| formula | symmetry | case | method | remark | result |
|---|---|---|---|---|---|
| SrHfO3 | Cmcm | Gd substituting for Sr (4-fold site), 1 in 8 | DFT-PBEsol | doubtful | total magnetization of the cell 6.655 Bohr magnetons; largest local magnetic moment (spin contribution) 6.534 Bohr magnetons |
| AsGa<sub>3</sub>NSb | Imm2 | - | DFT (LDA) | doubtful: it includes the strain energy of another functional's geometry | heat of formation -0.08 eV per atom |
| Al<sub>5</sub>LaNi<sub>2</sub>(010) surface | Immm | thickness t = 7.0 Å | HSE12s+SOC | - | E<sub>vac</sub> − E<sub>F</sub> 3.90 eV |
| MnNi<sub>6</sub>Sc<sub>4</sub>Ti | P-3m1 | - | SCAN+rVV10 | - | average DOS within approximately ±0.4 eV of the Fermi level 0.737 states/eV per atom; spin polarization ratio near the Fermi energy -6.56 %; largest local magnetic moment (spin contribution) 3.486 Bohr magnetons |
| Cd<sub>2</sub>S<sub>2</sub>TeZn(010) surface | Cm | thickness t = 4.1 Å | HISS+SOC | - | calculated minimum direct band gap 3.500 eV |
| CaCoF<sub>5</sub> | C2/c | - | optB86b-vdW | not the ground state; doubtful | calculated widest band gap in the vicinity of the Fermi level 0.687 eV |
| Ge<sub>6</sub>TaV<sub>2</sub> | C222 | Hf<sub>V</sub>, 1 in every 8 substituted | DFT-PBEsol | - | substitution energy E<sub>sub</sub> -0.71 eV |
| MnNi<sub>5</sub>Pt<sub>4</sub>(110) surface | P4/m | thickness t = 8.4 Å | DFT-PBEsol | - | average DOS within approximately ±0.2 eV of the Fermi level 1.567 states/eV per atom |
| Ga<sub>2</sub>Hf<sub>6</sub>Pd(10-10) surface | P-62m | thickness t = 13.5 Å | DFT (r2SCAN) | - | calculated band gap 0.00 eV |
| cubic scandium(III) nitride | - | Vac<sub>Sc</sub><sup>×</sup>, in the scandium-rich limit, using a cell of 32 atoms | rev-vdW-DF2 | doubtful: it includes the strain energy of another functional's geometry | energy of formation 9.54 eV |
| B<sub>2</sub>BaO<sub>6</sub>Pb | R-3 | H<sub>O</sub>, 1 in every 24 substituted | hybrid DFT (HSE06) | - | cell length a 5.126 Å; lattice constant c 18.18 Å; average distance from the dopant atom to the nearest neighboring atom 1.244 Å; relative variation of the volume per atom 0.767 % |
| Mg2Pd | I4/mcm | (100) surface, 9.5 Å film | r²SCAN+SOC | - | calculated band gap 0.00 eV |
| Al2PAs | Pca21 | (100) surface, 13.6 Å film | DFT (LDA) | - | electron affinity (EA) 4.39 eV |
| C<sub>5</sub>Si<sub>2</sub>Sn | I-4 | - | DFT (LDA) | - | electron band mass 0.68 m0 |
| Hf2Al5Ga | C222 | - | DFT (r2SCAN) | - | reflectance (589 nm) 49.59 %; refractive index at 589 nm 4.732; extinction coefficient κ (λ = 589 nm) 2.166; refractive index at 193 nm 1.151; extinction coefficient κ (λ = 193 nm) 2.748 |
| AlGeSc(010) surface | Cmcm | thickness t = 9.8 Å | DFT (r2SCAN) | - | E<sub>vac</sub> − E<sub>F</sub> 2.85 eV |
| Ge<sub>2</sub>ScY(110) surface | Pmc2<sub>1</sub> | thickness t = 9.4 Å | SOGGA | doubtful: it includes the strain energy of another functional's geometry | γ<sub>surf</sub> 1.49 J/m2 |
| AlCu<sub>2</sub>Ni | R3m | - | PET-OMat-S (machine-learned potential) | - | bulk modulus B<sub>0</sub> 136 GPa |
| Nb<sub>5</sub>W<sub>2</sub>(100) surface | I4/mmm | thickness t = 4.8 Å | DFT (r2SCAN) | - | E<sub>vac</sub> − E<sub>F</sub> 3.55 eV |
| AuLaNi<sub>4</sub> | P-6m2 | Vac<sub>La</sub><sup>×</sup>, 36-atom supercell | BEEF-vdW | doubtful: the average over energy may be far from the value at the Fermi level itself, and can even change the other way | average DOS within approximately ±0.4 eV of the Fermi level 1.067 states/eV per atom |
| AuCa<sub>2</sub>Sr | P4/mmm | Vac<sub>Sr</sub><sup>×</sup>, relative to the pure elements, supercell of 32 atoms | DFT-PBEsol | - | energy of formation 0.47 eV |
| A15 IrTi<sub>3</sub> | - | Mg<sub>Ir</sub>, 25% Mg doping | SCAN+rVV10 | - | average DOS within approximately ±0.4 eV of the Fermi level 1.326 states/eV per atom |
| HgS<sub>2</sub>Te<sub>3</sub>Zn<sub>4</sub>(010) surface | Cm | thickness t = 4.1 Å | r²SCAN+SOC | doubtful: it includes the strain energy of another functional's geometry | γ<sub>surf</sub> 0.22 J/m2 |
| CoO<sub>4</sub>V(001) surface | C2/m | thickness t = 11.8 Å | DFT (r2SCAN) | - | E<sub>vac</sub> − E<sub>VBM</sub> 6.22 eV |